- monoclinic InTeS in P21/c: r2SCAN shortest distance between two atoms 2.576 Å
- monoclinic Zn2IrTi in P21/m: r2SCAN shortest distance between two atoms 2.495 Å
- SnGe in C2/m: r2SCAN shortest distance between two atoms 2.585 Å
- monoclinic lead metastannate in C2/m: r2SCAN shortest distance between two atoms 2.041 Å
- monoclinic AlInSb2 in Cm: PBEsol shortest distance between two atoms 2.795 Å
- LiCaGaN2 in P21/c: HSE06 shortest distance between two atoms 1.963 Å
- monoclinic Bi3SbSe6 in P21/m: PBEsol shortest distance between two atoms 2.667 Å
- monoclinic Ru2Y4Mg3 in P2/m: r2SCAN shortest distance between two atoms 2.462 Å
- monoclinic K2SbBr5 in C2: PBEsol shortest distance between two atoms 2.633 Å
- monoclinic Ag2SrTe2 in C2/c: HSE06 shortest distance between two atoms 2.739 Å
- In2Ga3P4As in Cm: HSE06 shortest distance between two atoms 2.362 Å
- monoclinic Ga2Co4Ca3 in C2/m: PBEsol shortest distance between two atoms 2.326 Å
- monoclinic Bi3Sn2Au4 in C2/m: r2SCAN shortest distance between two atoms 2.785 Å
- monoclinic Al3Ga7 in C2/m: r2SCAN shortest distance between two atoms 2.795 Å
- monoclinic BaPt2GeBi in P21/m: r2SCAN shortest distance between two atoms 2.482 Å
- TaNb6Ru7 in C2/m: r2SCAN shortest distance between two atoms 2.522 Å